DFT results

Task: estimate the PBEsol+DMFT result for rhombohedral HfTi$_{2}$Cr$_{2}$N$_{5}$ [R3m, rhombohedral] ((10$\bar{1}$0) in-plane biaxial strain of -2.4%).
Answer: calculated band gap 0.00 eV